Simulation summary

formula; space group; case; theory; result
sodium tantalum nitride NaTaN2; R-3m; (0001) plane strained biaxially by +4.5%, remaining dimensions unchanged; LDA; "strain energy 70.51 meV/atom; average in-plane stress (tensile positive) 19.89 GPa"
ruthenium iridium niobium oxide RuIr2NbO8; Imm2; under +1.5% shear between [100] and [010]; SevenNet-l3i5 (machine-learned potential); "strain energy 0.146 meV/atom; tangential stress 0.293 GPa"
yttrium aluminum oxide YAlO3; R-3c; -1% biaxial strain parallel to (0001); PET-MAD-S 1.6 (machine-learned potential); "strain energy 3.296 meV/atom; average in-plane stress (tensile positive) -5.207 GPa"
MgTiGeO5; Amm2; +4.5% biaxial strain in the (100) plane, other dimensions held; rigid-ion Morse (force field); "strain energy 53.48 meV/atom; average in-plane stress (tensile positive) 14.77 GPa"
copper indium telluride CuIn2Te4; I-4; +2% biaxial strain parallel to (100); MACE-MPA-0 (machine-learned potential); "strain energy 2.103 meV/atom; average in-plane stress (tensile positive) 0.500 GPa"
Ba2FeSnO6; P4/mmm; -1.5% uniaxial strain along [001]; PET-OMat-S (machine-learned potential); "strain energy 1.849 meV/atom; axial stress under uniaxial loading (tensile positive) -2.847 GPa"
CdZn3Te4; P3m1; +2.4% biaxial strain in the (0001) plane; CHGNet 0.3.0 (machine-learned potential); "strain energy 4.490 meV/atom; average in-plane stress (tensile positive) 0.948 GPa"
Ruddlesden-Popper Sr2MnO4; -; under +3.38% shear between [100] and [001]; SevenNet-l3i5 (machine-learned potential); "strain energy 2.659 meV/atom; tangential stress 1.882 GPa"
gallium aluminum nitride GaAl3N4; C2/m; -1% biaxial strain parallel to (001); SevenNet-0+D3(BJ) (machine-learned potential); "strain energy 2.523 meV/atom; average in-plane stress (tensile positive) -4.096 GPa"
O2 Si1; Ima2; (001) plane strained biaxially by -3.6%, remaining dimensions unchanged; Tersoff (force field); "strain energy 25.28 meV/atom; average in-plane stress (tensile positive) -6.321 GPa"
GeSiN2O; Cm; -2.4% uniaxial strain along [001]; PET-OMAD-S (machine-learned potential); "strain energy 6.023 meV/atom; axial stress under uniaxial loading (tensile positive) -6.127 GPa"
PdNi; R-3m; +0.75% biaxial strain in the (0001) plane; CHGNet 0.3.0 (machine-learned potential); "strain energy 1.322 meV/atom; average in-plane stress (tensile positive) 2.109 GPa"